crystal & space group & system & functional & remark & result \\
\hline
tetragonal NiRh$_8$ (110) & I4/mmm & film thickness 22.5 Å & PBEsol & - & electron work function 5.24 eV \\
AgZnPS4 & I-4 & Ge substituting for P, 1 in 5 & SevenNet-l3i5 (machine-learned potential) & - & substitutional energy 0.15 eV \\
orthorhombic copper metasilicate (CuSiO$_3$) & Pmma & P incorporated on the Cu sublattice (P$_{\mathrm{Cu}}$), 1-in-6 replacement & HSE03 & not the ground state & computed energy gap between occupied and unoccupied states 1.304 eV; net spin magnetisation per cell 4 μ_B; largest single-site spin moment (m$_{max}$) 0.756 μ_B \\
tetragonal InCu$_2$O$_4$ & I4$_1$/a & neutral In-on-Cu antisite (In$_{\mathrm{Cu}}$), 28-atom host supercell, chemical potentials taken from the elemental phases & r2SCAN+rVV10 & doubtful: it includes the strain energy of another functional's geometry & formation energy E$_f$ -1.22 eV \\